r2SCAN+rVV10 shifted to the HSE06 gap gives monoclinic K₂LaNpS₄ (P2/m) a computed offset of the absorption onset above the band gap of 0.31 eV, an E_onset (direct absorption, α = 10/μm) of 2.53 eV, a direct contribution to the absorption coefficient at 589 nm of 0.53 per μm and a maximum theoretical PV efficiency for a 0.5-micrometer-thick absorber (direct absorption only) of 17.6 %.
r2SCAN predicts that orthorhombic La₇Pt₂In₂ (Imm2) has an avg. Bader charge (La) of 1.06 e, an avg. Bader charge (Pt) of -2.14 e and an avg. Bader charge (In) of -1.56 e.
r2SCAN+rVV10 gives rhombohedral Sb₃As₂ (R-3m) an elastic shear modulus of 34.0 GPa, an elastic modulus (E) of 88.2 GPa, a ν of 0.30, a ρ_calc of 6.84 g/cc, an inverse volume compressibility of 73.0 GPa and a universal anisotropy index A^U of 2.0.
r2SCAN+rVV10 gives tetragonal Ho₄RuBr₅ (P4₂/nnm) a ⟨V_Bader⟩(Ho) of 17.5 Å3, a ⟨V_Bader⟩(Ru) of 31.3 Å3 and a ⟨V_Bader⟩(Br) of 35.7 Å3.
r2SCAN predicts that chalcopyrite-type LiPN₂ has an elastic shear modulus of 107 GPa, an elastic modulus (E) of 258 GPa, a ν of 0.20, a ρ_calc of 2.95 g/cc, an inverse volume compressibility of 145 GPa and a universal anisotropy index A^U of 1.5.
r2SCAN+rVV10 gives monoclinic IrO(Se₂O₅)(SeO₃) (Cc) a shortest Se–O bond length of 1.61 Å and a shortest Ir–O bond length of 1.75 Å.
r2SCAN gives rhombohedral Ni₃Co₃S₈ (R-3m) a cell volume per atom of 14.5 Å³ per atom.
r2SCAN gives monoclinic YAu₄Zn (C2/m) a computed band-gap energy of 0.00 eV.